Computed values

a GaAlNAs(11$\bar{2}$0) slab (space group P3m1) (5.3-Å-thick slab) was studied in DFT-LDA (remark: doubtful: it includes the strain energy of another functional's geometry), where its E$_{surf}$ equals 0.66 J/m².

an ordered PtGe$_{0.5}$Si$_{0.5}$(010) slab (space group P2$_{1}$/m) (5.5-Å-thick slab) was studied in MACE-MPA-0 (machine-learned potential), where its E$_{surf}$ equals 1.20 J/m².

Within PET-OMat-S (machine-learned potential), a (110) slab of iridium cobalt cadmium silicide (IrCoCdSi) (space group P4mm) (6.0-Å-thick slab) is found to have an E$_{surf}$ of 1.47 J/m².

a Hf$_{2}$CN(11$\bar{2}$0) slab (space group R$\bar{3}$m) (9.7-Å-thick slab) was studied in PET-OMat-S (machine-learned potential), where its E$_{surf}$ equals 2.94 J/m².

Within DFT (PBE), a (010) slab of gallium aluminum arsenide (GaAl$_{2}$As$_{3}$) (space group Imm2) (6.0-Å-thick slab) (remark: doubtful: it includes the strain energy of another functional's geometry) is found to have an E$_{surf}$ of 0.77 J/m².

Within DFT (PBE), a (11$\bar{2}$0) slab of PbSn intermetallic (space group R$\bar{3}$m) (5.1-Å-thick slab) (remark: doubtful: it includes the strain energy of another functional's geometry) is found to have an E$_{surf}$ of 0.33 J/m².

A (11$\bar{2}$0) slab of AgCu intermetallic (space group R$\bar{3}$m) (8.3-Å-thick slab) was studied in r2SCAN meta-GGA, where its E$_{surf}$ equals 1.18 J/m².

The (110) surface of B2 NiAl (space group Pm-3m) (12.3 Å film) was studied in MACE-MPA-0 (machine-learned potential), where its E$_{surf}$ equals 1.57 J/m².

A (11$\bar{2}$0) slab of gallium aluminum oxide (GaAlO$_{3}$) (space group R3c) (7.3-Å-thick slab) was studied in DFT (PBE) (remark: doubtful: it includes the strain energy of another functional's geometry), where its E$_{surf}$ equals 1.54 J/m².

a manganese pyrovanadate(110) slab (space group C2/m) (5.0-Å-thick slab) was studied in PBE+U (remark: doubtful: it includes the strain energy of another functional's geometry), where its E$_{surf}$ equals 0.46 J/m².

Within SevenNet-0 (machine-learned potential), the (11-20) surface of Y2OTe2 (space group P-6m2) (6.0 Å film) is found to have an E$_{surf}$ of 0.46 J/m².

Within EAM (force field), a hexagonal close-packed ruthenium metal(10$\bar{1}$0) slab (9.4-Å-thick slab) is found to have an E$_{surf}$ of 2.93 J/m².

Within DFT-LDA, the (010) surface of Cd3SeTe2 (space group Imm2) (6.7 Å film) (remark: doubtful: it includes the strain energy of another functional's geometry) is found to have an E$_{surf}$ of 0.36 J/m².

Within WC, a B1 lanthanum phosphide(001) slab (15.1-Å-thick slab) (remark: doubtful: it includes the strain energy of another functional's geometry) is found to have an E$_{surf}$ of 0.69 J/m².

Within DFT (PBE), a (110) slab of TaNbW$_{3}$ intermetallic (space group I4mm) (6.8-Å-thick slab) is found to have an E$_{surf}$ of 3.01 J/m².

The (110) surface of Ga3P2As (space group Cmc21) (11.4 Å film) was studied in DFT (PBEsol), where its E$_{surf}$ equals 0.71 J/m².

Within DFT (PBEsol), a (11$\bar{2}$0) slab of cobalt aluminum silicide (Co$_{2}$AlSi$_{2}$) (space group P$\bar{3}$m1) (3.9-Å-thick slab) is found to have an E$_{surf}$ of 1.88 J/m².

Within PW91, the (010) surface of Ta2S5 (space group Pmmn) (7.3 Å film) (remark: doubtful: it includes the strain energy of another functional's geometry) is found to have an E$_{surf}$ of 0.49 J/m².

Within PBE+D3(BJ), a Ga$_{2}$CS(11$\bar{2}$0) slab (space group R3m) (3.5-Å-thick slab) (remark: doubtful: it includes the strain energy of another functional's geometry) is found to have an E$_{surf}$ of 0.95 J/m².

A (110) slab of osmium cobalt antimonide (OsCoSb$_{4}$) (space group P2/m) (8.5-Å-thick slab) was studied in DFT (PBE) (remark: doubtful: it includes the strain energy of another functional's geometry), where its E$_{surf}$ equals 1.05 J/m².

Within PET-OMAD-S (machine-learned potential), a (010) slab of silver thallium selenide (AgTlSe) (space group Pnma) (7.0-Å-thick slab) is found to have an E$_{surf}$ of 0.31 J/m².

a cotunnite-type calcium hydride(010) slab (3.6-Å-thick slab) was studied in r2SCAN meta-GGA, where its E$_{surf}$ equals 0.61 J/m².

an ordered CdS$_{0.5}$Se$_{0.5}$(11$\bar{2}$0) slab (space group R3m) (8.4-Å-thick slab) was studied in AM05, where its E$_{surf}$ equals 0.33 J/m².

Within DFT-LDA, an AlBN$_{2}$(11$\bar{2}$0) slab (space group P3m1) (10.0-Å-thick slab) (remark: doubtful: it includes the strain energy of another functional's geometry) is found to have an E$_{surf}$ of 1.14 J/m².

a B1 cadmium(II) oxide(001) slab (9.4-Å-thick slab) was studied in r²SCAN+rVV10, where its E$_{surf}$ equals 0.97 J/m². Experiment gives CdO (Fm-3m) a mean surface energy of 0.5 J/m² (rough surface enthalpy from heat of dissolution of powder, heat of solution calorimetry).

Within PET-MAD-S 1.6 (machine-learned potential), the (10-10) surface of Ta2NbN3 (space group P-62c) (9.1 Å film) is found to have an E$_{surf}$ of 3.07 J/m².

Within r²SCAN+D3(BJ)-ATM, a Hg$_{2}$ZnTeS$_{2}$(100) slab (space group Imm2) (8.6-Å-thick slab) is found to have an E$_{surf}$ of 0.32 J/m².

Within DFT (PBEsol), an Al$_{2}$Si$_{2}$O$_{7}$(001) slab (space group C2/c) (8.8-Å-thick slab) is found to have an E$_{surf}$ of 1.49 J/m².

Within DFT (PBE), the (11-20) surface of LaNi2Si (space group R-3m) (8.0 Å film) (remark: doubtful: it includes the strain energy of another functional's geometry) is found to have an E$_{surf}$ of 1.40 J/m².

Within SevenNet-0+D3(BJ) (machine-learned potential), an ordered Ge$_{0.5}$Sn$_{0.5}$O$_{2}$(001) slab (space group P2$_{1}$/c) (7.7-Å-thick slab) is found to have an E$_{surf}$ of 1.55 J/m².

A (010) slab of silver selenide (AgSe) (space group C2/c) (6.2-Å-thick slab) was studied in DFT-LDA, where its E$_{surf}$ equals 0.82 J/m².

Within DFT (PBEsol), a cubic cobalt monogermanide(001) slab (6.8-Å-thick slab) is found to have an E$_{surf}$ of 1.60 J/m².